DFT results

At the DFT-r2SCAN level, the (001) IrGe₄ surface in Ccce (t_film = 11.4 Å) shows a surface energy of 1.1 J/m².
According to PET-OMat-S (machine-learned potential), the (101̄1) LaY₄Al₂ surface in R3̄m (t_film = 4.5 Å) has a surface energy of 1.2 J/m².
At the r2SCAN+SOC level, the (001) ScZr₂P surface in Cmcm (t_film = 12.5 Å) shows a surface energy of 2.1 J/m².
According to DFT-PBEsol, the (100) surface of YBiV2O8 in I-4m2 (10.8 Å film) has a surface energy of 0.4 J/m².
At the DFT-PBEsol level, the (110) L21 TiCo₂Sn surface (t_film = 8.5 Å) shows a surface energy of 1.8 J/m².
According to mBEEF, the (100) Mg₃Ir₂Cu surface in Cmmm (t_film = 8.6 Å) (remark: doubtful: it includes the strain energy of another functional's geometry) has a surface energy of 1.5 J/m².
According to DFT-PBEsol, the (110) Nb₅Se₄ surface in I4/m (t_film = 13.9 Å) has a surface energy of 0.8 J/m².
At the PBEsol+D3(BJ) level, the (112̄0) Ca₂LaBiO₆ surface in R3̄ (t_film = 9.0 Å) (remark: doubtful: it includes the strain energy of another functional's geometry) shows a surface energy of 1.3 J/m².